Relaxed structures from a DFT study of SiMe3(NHSiMe3) adsorbed on Si(100)-(2×1), with one F on each dimer atom

They can include metastable forms and reference structures, such as a clean host or a free molecule. Learned potentials proposed many of the starting structures, and made any amorphous part.

A slab (C6F8H35NSi58), relaxed in r2SCAN+rVV10 with the first 32 atoms held:
108
Lattice="10.8715 0 0 0 10.8715 0 0 0 34" pbc="T T F"
H 0.805 0.805 5.004
H 6.24 0.804 5
H 1.912 1.912 5.004
H 7.35 1.914 5
H 3.523 3.523 5.004
H 8.957 3.522 5
H 4.63 4.63 5.004
H 10.068 4.632 5
H 0.804 6.24 5
H 6.241 6.241 5.004
H 7.348 7.348 5.004
H 1.914 7.35 5
H 3.522 8.957 5
H 8.959 8.959 5.004
H 4.632 10.068 5
H 10.066 10.066 5.004
Si 0 0 5.927
Si 5.436 0 5.927
Si 2.718 2.718 5.927
Si 8.154 2.718 5.927
Si 0 5.436 5.927
Si 5.436 5.436 5.927
Si 2.718 8.154 5.927
Si 8.154 8.154 5.927
Si 4.077 1.359 7.286
Si 9.513 1.359 7.286
Si 1.359 4.077 7.286
Si 6.795 4.077 7.286
Si 4.077 6.795 7.286
Si 9.513 6.795 7.286
Si 1.359 9.513 7.286
Si 6.795 9.513 7.286
Si 8.133 0.021 8.642
Si 5.455 2.699 8.644
Si 10.851 2.738 8.641
Si 8.176 5.415 8.643
Si 2.7 5.455 8.643
Si 0.021 8.133 8.644
Si 5.416 8.174 8.641
Si 2.737 10.853 8.644
Si 1.355 1.36 9.929
Si 4.077 4.077 9.934
Si 6.797 6.797 9.926
Si 9.512 9.514 9.927
Si 6.796 1.36 10.07
Si 9.516 4.077 10.072
Si 1.36 6.791 10.07
Si 4.077 9.511 10.068
Si 10.867 0.001 11.255
Si 2.71 2.721 11.258
Si 5.443 5.438 11.254
Si 8.153 8.158 11.254
Si 5.435 -0.001 11.457
Si 8.158 2.718 11.463
Si 0.006 5.431 11.468
Si 2.72 8.149 11.46
Si 9.572 1.304 12.733
Si 4.012 1.411 12.716
Si 1.42 4.017 12.748
Si 6.744 4.137 12.726
Si 4.139 6.734 12.725
Si 9.458 6.854 12.719
Si 6.849 9.457 12.727
Si 1.299 9.565 12.718
Si 2.218 0.486 13.93
Si 4.942 3.206 13.916
Si 3.232 4.936 13.945
Si 7.657 5.946 13.929
Si 5.939 7.652 13.934
Si 10.366 8.657 13.928
Si 8.653 10.37 13.932
Si 0.506 2.207 13.95
F 2.626 0.03 15.413
F 0.086 2.591 15.446
F 5.399 2.729 15.375
F 2.834 5.399 15.425
F 8.083 5.582 15.429
F 5.551 8.052 15.436
F 10.756 8.268 15.433
F 8.255 10.753 15.438
H 7.896 2.855 16.279
H 3.053 2.266 16.445
H 5.548 4.893 16.693
C 8.189 3.019 17.32
H 3.037 3.802 17.323
H 8.945 3.806 17.332
C 2.853 2.729 17.415
H 1.792 2.589 17.639
H 8.661 2.101 17.68
C 5.87 5.016 17.73
H 6.001 1.326 17.817
H 6.545 5.874 17.775
H 3.798 10.492 17.921
N 5.633 2.11 18.341
H 4.982 5.269 18.317
Si 6.711 3.467 18.377
Si 3.954 1.959 18.728
C 3.557 0.139 18.853
H 2.494 10.848 19.047
H 4.123 10.536 19.658
C 7.28 3.826 20.122
H 7.97 4.674 20.147
C 3.616 2.841 20.341
H 3.851 3.907 20.276
H 2.56 2.761 20.611
H 7.792 2.962 20.551
H 6.437 4.066 20.774
H 4.207 2.419 21.156

A slab (C6F8H35NSi58), relaxed in r2SCAN+rVV10 with the first 32 atoms held:
108
Lattice="10.8715 0 0 0 10.8715 0 0 0 34" pbc="T T F"
H 0.805 0.805 5.004
H 6.24 0.804 5
H 1.912 1.912 5.004
H 7.35 1.914 5
H 3.523 3.523 5.004
H 8.957 3.522 5
H 4.63 4.63 5.004
H 10.068 4.632 5
H 0.804 6.24 5
H 6.241 6.241 5.004
H 7.348 7.348 5.004
H 1.914 7.35 5
H 3.522 8.957 5
H 8.959 8.959 5.004
H 4.632 10.068 5
H 10.066 10.066 5.004
Si 0 0 5.927
Si 5.436 0 5.927
Si 2.718 2.718 5.927
Si 8.154 2.718 5.927
Si 0 5.436 5.927
Si 5.436 5.436 5.927
Si 2.718 8.154 5.927
Si 8.154 8.154 5.927
Si 4.077 1.359 7.286
Si 9.513 1.359 7.286
Si 1.359 4.077 7.286
Si 6.795 4.077 7.286
Si 4.077 6.795 7.286
Si 9.513 6.795 7.286
Si 1.359 9.513 7.286
Si 6.795 9.513 7.286
Si 8.134 0.02 8.641
Si 5.455 2.7 8.643
Si 10.851 2.738 8.643
Si 8.174 5.417 8.644
Si 2.698 5.457 8.641
Si 0.022 8.132 8.643
Si 5.416 8.173 8.643
Si 2.737 10.852 8.643
Si 1.359 1.36 9.931
Si 4.077 4.083 9.929
Si 6.794 6.795 9.932
Si 9.512 9.51 9.926
Si 6.796 1.36 10.067
Si 9.514 4.078 10.071
Si 1.361 6.793 10.071
Si 4.075 9.512 10.07
Si 2.716 2.728 11.253
Si 5.435 5.438 11.262
Si 8.154 8.155 11.256
Si 10.87 10.866 11.253
Si 5.436 0.002 11.457
Si 8.155 2.717 11.46
Si 0.005 5.433 11.466
Si 2.718 8.151 11.465
Si 9.572 1.299 12.721
Si 4.021 1.425 12.713
Si 1.419 4.019 12.739
Si 6.738 4.13 12.729
Si 4.133 6.739 12.738
Si 9.459 6.852 12.725
Si 6.851 9.46 12.724
Si 1.297 9.564 12.726
Si 2.226 0.496 13.913
Si 0.497 2.211 13.938
Si 4.935 3.216 13.938
Si 3.223 4.935 13.948
Si 7.655 5.936 13.927
Si 5.948 7.652 13.929
Si 10.36 8.659 13.935
Si 8.653 10.374 13.932
F 2.704 0.05 15.375
F 0.035 2.627 15.413
F 5.354 2.801 15.43
F 2.832 5.355 15.442
F 8.041 5.55 15.434
F 5.592 8.045 15.442
F 10.723 8.263 15.444
F 8.254 10.766 15.433
H 2.68 2.448 16.33
H 3.241 8.479 16.377
H 0.604 0.073 16.761
H 1.681 8.515 17.204
C 2.743 8.292 17.331
C 2.506 2.741 17.37
H 1.723 3.501 17.377
H 2.834 7.224 17.55
H 3.426 3.209 17.731
C 0.483 0.44 17.783
H 10.516 1.141 17.797
H 4.207 0.548 17.919
H 5.857 9.188 17.939
N 3.385 0.161 18.365
Si 2.048 1.257 18.419
H 0.201 10.455 18.402
Si 3.499 9.335 18.692
C 5.313 8.915 18.847
H 5.46 7.844 19.002
H 5.773 9.443 19.685
C 1.707 1.841 20.163
H 0.864 2.535 20.194
H 1.529 9.222 20.212
C 2.588 8.961 20.282
H 2.642 7.896 20.519
H 2.578 2.348 20.584
H 1.468 1 20.818
H 3.013 9.515 21.122
